the reaction AlH2I* → AlHI* + H* on Mo(110)
functional: optB88-vdW//rev-vdW-DF2
remark: the same calculation in rev-vdW-DF2 missed its lab check
apparent activation energy relative to the gas-phase reactant: -3.53 eV

rocksalt tantalum carbide, tantalum vacancy defect
functional: PBEsol
remark: not checked against measurements
isotropic elastic dipole (positive for lattice expansion): -5.9 eV

methylated a-SiO₂ (SiOCH model) with 2.8 Si-CH₃ and 1.4 OH per nm², reaction O-[C3H9Si]* + Ru(acac)3 → O-Ru(acac)2* + [C3H9Si]acac (Ru(acac)3 = tris(acetylacetonato)ruthenium) at a full inhibitor layer of (dimethylamino)trimethylsilane (bound by SiMe3(NMe2) + H* → SiC3H9* + C2H7N; 0.7 per nm²), 1.45 nm² surface unit cell, gas-phase pressure of 10 Pa
functional: transition-state theory on optB88-vdW//r2SCAN+rVV10
remark: not checked against measurements; a higher saddle may lie on the way; crowded by its periodic images; from a constrained structure, not a true saddle; one patch of a glass that a learned potential made; the slab may have a lower form; with estimated vibrations
log10 of the site-normalized net reaction rate in s⁻¹ at 150 °C, with competing channels neglected: -23.6
log10 of the site-normalized net reaction rate in s⁻¹ at 250 °C, with competing channels neglected: -18.7
log10 of the site-normalized net reaction rate in s⁻¹ at 350 °C, with competing channels neglected: -16.5

Ti_int inside the layer in free-standing InSe monolayer
functional: dielectric-dependent range-separated hybrid r2SCAN
favored charge state with the Fermi energy at the gap centre: 1 e
q_max (stable charge states): 2 e
lowest thermodynamically stable charge state: -1 e